Calculated properties

ZrNb3Al2C2 (space group P3m1), at 1.5 GPa by PBEsol -> atomic volume 15 A^3/atom
cubic LaAlO3 (space group Pm-3m), +4.5% biaxial strain in the (111) plane by PBEsol (remark: without LO-TO splitting) -> highest optical phonon frequency at Γ 616 cm⁻¹
Al12As9SbP2 (space group Pm), +2.4% biaxial strain in the (010) plane by GFN1-xTB (tight binding) -> atomic volume 23 A^3/atom
VSn2S6 (space group P-3m1) by LDA -> DOS near EF (about ±0.2 eV) 0.323 states/eV per atom, spin polarization around the Fermi energy 84.16 %, maximum site-projected spin moment 1.073 μB
anatase titanium dioxide (space group I4_1/amd), +2.4% biaxial strain in the (001) plane by GFN1-xTB (tight binding) (remark: doubtful) -> mh* (harmonic average over directions) 1.340 m_e [experiment: unstrained TiO2 (anatase, I41/amd): hole mass 0.8 m_e (298 K)]
PbHfCSn (space group R3m), at 1 GPa by PBEsol -> DOS near EF (about ±0.2 eV) 0.605 states/eV per atom, mean Fermi speed 5.294 10⁵ m/s
MgZnO2 (space group P-3m1), +1.2% uniaxial strain along [11-20] by r2SCAN+D3(BJ)-ATM -> mh* (harmonic average over directions) 1.329 m_e, strain-induced change in total energy 1.125 meV atom⁻¹, uniaxial stress (tension positive) 3.146 GPa
bismuth sulfide (Bi2S3), free-standing 2D crystal, +3.6% biaxial strain in its plane by SevenNet-0 (machine-learned potential) -> lowest zone-center optical phonon frequency (negative if imaginary) 26.67 cm⁻¹